Crystal	Space group	Method	Result
belloite (CuOHCl)	-	r²SCAN	transport spin polarization for the optimal current direction 0.0 %; maximum altermagnetic spin splitting 0.00 eV; avg. altermagnetic splitting ΔE$_{avg}$ 0.000 eV; altermagnetic (AM) stabilisation energy ΔE = min(E$_{non}$-AM) − min(E$_{AM}$) -2.0 meV per magnetic atom
Ni$_3$ZrH$_4$	Pmn2$_1$, no. 31	a learned potential, on a structure that the potential relaxed and DFT didn't	V$_{MLIP}$ (MLIP-relaxed geometry, not DFT-relaxed) 7.95 Å³ per atom; formation energy from a machine-learning potential on its own relaxed structure without DFT relaxation -0.262 eV/atom; MLP-predicted formation energy with respect to competing phases for a structure relaxed by the MLP only, without DFT 27 meV per atom